r²SCAN gives the (10-11) facet of SrGa2 (P6/mmm) (remark: on (10−11), N next to Sr, H to Ga and Sr) a barrier to splitting adsorbed NH3 in r2SCAN of 1.03 eV, a barrier to splitting gaseous NH3 in r2SCAN of 0.32 eV and a transition-state energy for splitting NH3 in r2SCAN of 0.322 eV.
r²SCAN predicts that the (010) surface of HoGa (Cmcm) (remark: on (010), N next to Ho, H to Ga and Ho) has a barrier to splitting adsorbed NH3 in r2SCAN of 0.83 eV, an energy of NH3's fragments side by side in r2SCAN of -1.38 eV and a transition-state energy for splitting NH3 in r2SCAN of -0.133 eV.
r²SCAN gives the (010) facet of GdHg5 (Cmmm) (remark: on (010), next to Hg) a barrier to splitting adsorbed NH3 in r2SCAN of 2.18 eV, a barrier to splitting gaseous NH3 in r2SCAN of 1.96 eV and a transition-state energy for splitting NH3 in r2SCAN of 1.961 eV.
r²SCAN predicts that the (10-12) surface of Th5Pb3 (P63/mcm) (remark: on (10−12), next to Th) has a barrier to splitting adsorbed NH3 in r2SCAN of 0.64 eV and a transition-state energy for splitting NH3 in r2SCAN of -0.366 eV.
r²SCAN predicts that the (001) facet of Hf3ZrO (C2/m) (remark: on (001), N next to Hf and Zr, H to Hf) has a barrier to splitting adsorbed NH3 in r2SCAN of 0.42 eV, an energy of NH3's fragments side by side in r2SCAN of -2.91 eV and a transition-state energy for splitting NH3 in r2SCAN of -0.657 eV.
r²SCAN predicts that the (001) facet of Au4Tl3Sn4 (Immm) (remark: on (001), N next to Tl, H to Au) has a barrier to splitting adsorbed NH3 in r2SCAN of 2.18 eV, a barrier to splitting gaseous NH3 in r2SCAN of 1.77 eV, an energy of NH3's fragments side by side in r2SCAN of 1.25 eV and a transition-state energy for splitting NH3 in r2SCAN of 1.769 eV.
r²SCAN gives the (001) facet of LiSn3Te4 (I4/mmm) (remark: on the LiSnTe2 side of (001), N next to Sn, H to Te) a barrier to splitting adsorbed NH3 in r2SCAN of 2.13 eV, a barrier to splitting gaseous NH3 in r2SCAN of 1.52 eV, an energy of NH3's fragments side by side in r2SCAN of 1.43 eV and a transition-state energy for splitting NH3 in r2SCAN of 1.518 eV.
r²SCAN gives the (10-11) surface of Zr2TaFe8Al (R3m) (remark: on the Fe3Al side of (10−11), N next to Fe and Zr, H to Fe) a barrier to splitting adsorbed NH3 in r2SCAN of 0.67 eV and a transition-state energy for splitting NH3 in r2SCAN of -0.345 eV.
r²SCAN gives the (100) facet of antiperovskite Gd3AlC (remark: on the Gd2C side of (100), N next to Gd, H to C and Gd) a barrier to splitting adsorbed NH3 in r2SCAN of 0.51 eV and a transition-state energy for splitting NH3 in r2SCAN of -0.136 eV.
r²SCAN gives the (110) facet of O-phase Ti2NbAl (remark: on (110), next to Ti) a barrier to splitting adsorbed NH3 in r2SCAN of 0.74 eV and a transition-state energy for splitting NH3 in r2SCAN of -0.537 eV.
r²SCAN predicts that the (001) surface of ThMgPb (I4/mmm) (remark: on (001), next to Th) has a barrier to splitting adsorbed NH3 in r2SCAN of 1.03 eV, a barrier to splitting gaseous NH3 in r2SCAN of 0.09 eV and a transition-state energy for splitting NH3 in r2SCAN of 0.089 eV.
r²SCAN predicts that the (100) surface of Ca3MgO (Pm-3m) (remark: on the Ca2O side of (100), N next to Ca, H to Ca and O) has a barrier to splitting adsorbed NH3 in r2SCAN of 0.56 eV and a transition-state energy for splitting NH3 in r2SCAN of -0.057 eV.